First-principles data

A (0001)-oriented surface of hexagonal dicobalt germanide in P63/mmc was studied in r2SCAN meta-GGA (remark: perhaps lowered by a distortion), where its surface energy equals 1.24 J/m^2.
A (012)-oriented surface of C4N4Te in P212121 was studied in r2SCAN+rVV10, where its surface energy equals 0.20 J/m^2.
A (110)-oriented surface of AgZn2GaS4 in I-42m was studied in r2SCAN meta-GGA, where its surface energy equals 0.50 J/m^2.
The (103) surface of MnAl2Te4 in I-42m was studied in r2SCAN+rVV10, where its surface energy equals 0.53 J/m^2.
Within r2SCAN+rVV10, the (01-18) surface of CdAlBiTe in R3m is found to have a surface energy of 0.48 J/m^2.
A (111)-oriented surface of TlSeS in C2/c was studied in r2SCAN+rVV10, where its surface energy equals 0.23 J/m^2.
Within r2SCAN+rVV10, a (103)-oriented surface of NiGa2 in I4/mmm (nonmagnetic calculation) is found to have a surface energy of 1.65 J/m^2.
Within r2SCAN+rVV10, a (101)-oriented surface of ScAsTe in Pnma is found to have a surface energy of 0.72 J/m^2.
Within r2SCAN meta-GGA, the (100) surface of BaGa2SiSe6 in P1 (remark: may be polar) is found to have a surface energy of 0.48 J/m^2.
Within r2SCAN meta-GGA, a (011)-oriented surface of Co2Sn in Cmcm is found to have a surface energy of 0.57 J/m^2.
A (100)-oriented surface of Be2Ge2As3P in C2 was studied in r2SCAN meta-GGA, where its surface energy equals 1.06 J/m^2.
Within r2SCAN+rVV10, the (001) surface of NdPt2In7 in I4/mmm is found to have a surface energy of 1.13 J/m^2.
Within r2SCAN+rVV10, a (001)-oriented surface of Gd2IrHg in P4/mmm is found to have a surface energy of 1.20 J/m^2.
Within r2SCAN meta-GGA, a (001)-oriented surface of Mg2SnGeN4 in I-42m (remark: may be polar) is found to have a surface energy of 2.03 J/m^2.
A (01-11)-oriented surface of Ti3NbAl2C2 in P3m1 was studied in r2SCAN meta-GGA, where its surface energy equals 2.30 J/m^2.
A (111)-oriented surface of NbMo5 in Cmmm was studied in r2SCAN meta-GGA, where its surface energy equals 3.29 J/m^2.